Calculated properties

compound, symmetry, system, theory, remark, result
2H-molybdenum diselenide, "P63/mmc, hexagonal", As_Mo center, r2SCAN+rVV10, this charge state isn't settled, QTAIM charge of the As atom with the defect in the +1 charge state 0.40 e; QTAIM charge of the As atom with the defect in the -2 charge state 0.45 e
magnesium oxide (MgO), "Fm-3m, cubic", As_O center, DFT (r2SCAN), -, QTAIM charge of the As atom with the defect in the +5 charge state 1.42 e; QTAIM charge of the As atom with the defect in the +4 charge state 0.82 e; QTAIM charge of the As atom with the defect in the +3 charge state 0.23 e; QTAIM charge of the As atom with the defect in the +2 charge state -0.62 e; QTAIM charge of the As atom with the defect in the +1 charge state -1.12 e; QTAIM charge of the As atom with the defect in the 0 charge state -1.68 e
ordered Ga0.125Al0.875N, "Cm, monoclinic", "As_Ga center, atomically ordered alloy", DFT (r2SCAN), -, QTAIM charge of the As atom with the defect in the +2 charge state 2.26 e; QTAIM charge of the As atom with the defect in the 0 charge state 1.30 e; QTAIM charge of the As atom with the defect in the -1 charge state 0.71 e; QTAIM charge of the As atom with the defect in the -2 charge state 0.16 e
boron nitride (BN), "F-43m, cubic", As_B center, DFT (r2SCAN), -, QTAIM charge of the As atom with the defect in the +2 charge state 2.45 e; QTAIM charge of the As atom with the defect in the +1 charge state 2.03 e; QTAIM charge of the As atom with the defect in the 0 charge state 1.64 e
ordered Hf0.5Zr0.5O2, "P21, monoclinic", "As_i center, atomically ordered alloy", DFT (r2SCAN), -, QTAIM charge of the As atom with the defect in the +5 charge state 2.88 e; QTAIM charge of the As atom with the defect in the +3 charge state 1.85 e; QTAIM charge of the As atom with the defect in the +1 charge state 0.76 e; QTAIM charge of the As atom with the defect in the -1 charge state -0.28 e
alpha-GeTe, R3m, As on Ge's site, r2SCAN+rVV10, -, QTAIM charge of the As atom with the defect in the +1 charge state 0.14 e; QTAIM charge of the As atom with the defect in the 0 charge state 0.05 e
ferroelectric lithium tantalate, -, As_Li center, DFT (r2SCAN), -, QTAIM charge of the As atom with the defect in the +4 charge state 2.86 e; QTAIM charge of the As atom with the defect in the +2 charge state 1.81 e